First-principles data

formula; space group; system; functional; result
cadmium sulfide (CdS); -; nanosheet; PET-OMat-S (machine-learned potential); wavenumber of the lowest-lying optical phonon at the Brillouin zone centre (negative if imaginary) 58.25 1/cm
Mo3Re7; P3m1; -; SevenNet-l3i5 (machine-learned potential); wavenumber of the lowest-lying optical phonon at the Brillouin zone centre (negative if imaginary) -32.91 1/cm
delafossite LuAgO2; R-3m; -; DFT (PBEsol); "wavenumber of the lowest-lying optical phonon at the Brillouin zone centre (negative if imaginary) 78.08 1/cm; orientationally averaged electronic relative permittivity εr,∞ 5.377; n_avg (long-wavelength limit, mean over directions) 2.319; double refraction (ne − no) -0.092"
SnCSi6; R3m; -; GFN1-xTB (tight binding); wavenumber of the lowest-lying optical phonon at the Brillouin zone centre (negative if imaginary) 67.83 1/cm
cadmium zinc selenide (CdZnSe2); No. 160; -; DFT (PBE); wavenumber of the lowest-lying optical phonon at the Brillouin zone centre (negative if imaginary) 41.32 1/cm
hafnium titanium sulfide (Hf3TiS8); No. 115; -; MACE-MPA-0+D3(BJ) (machine-learned potential); wavenumber of the lowest-lying optical phonon at the Brillouin zone centre (negative if imaginary) -31.10 1/cm
InAl2AsSb2; No. 8; -; DFT (PBEsol); wavenumber of the lowest-lying optical phonon at the Brillouin zone centre (negative if imaginary) 48.32 1/cm
barium hafnium lead oxide (Ba2HfPbO6); No. 123; +2% biaxial strain in the (001) plane; DFT (PBE); wavenumber of the lowest-lying optical phonon at the Brillouin zone centre (negative if imaginary) 29.36 1/cm
Li2MgPb; Fm-3m; -; DFT (PBEsol); wavenumber of the lowest-lying optical phonon at the Brillouin zone centre (negative if imaginary) 131.1 1/cm
nickel silicide (NiSi2); No. 225; at 16 GPa; GFN1-xTB (tight binding); wavenumber of the lowest-lying optical phonon at the Brillouin zone centre (negative if imaginary) 246.4 1/cm
zirconium nitride (ZrN); No. 194; -1% biaxial strain in the (0001) plane; DFT (PBE); wavenumber of the lowest-lying optical phonon at the Brillouin zone centre (negative if imaginary) 174.5 1/cm
EuPdAgAs2; P4/nmm; -; MACE-MPA-0 (machine-learned potential); wavenumber of the lowest-lying optical phonon at the Brillouin zone centre (negative if imaginary) 37.10 1/cm
Ti4Nb4Si5Ge3; No. 6; -; PET-OMat-S (machine-learned potential); wavenumber of the lowest-lying optical phonon at the Brillouin zone centre (negative if imaginary) 27.30 1/cm
YPdSn; F-43m; -; DFT (PBEsol); wavenumber of the lowest-lying optical phonon at the Brillouin zone centre (negative if imaginary) 128.0 1/cm
strontium cadmium arsenide (SrCd2As2); No. 164; +2.4% biaxial strain in the (0001) plane, other dimensions held; DFT (PBEsol); wavenumber of the lowest-lying optical phonon at the Brillouin zone centre (negative if imaginary) 56.17 1/cm
Ga3AlN2P2; No. 35; +1.2% biaxial strain in the (001) plane; MACE-MPA-0 (machine-learned potential); wavenumber of the lowest-lying optical phonon at the Brillouin zone centre (negative if imaginary) 107.7 1/cm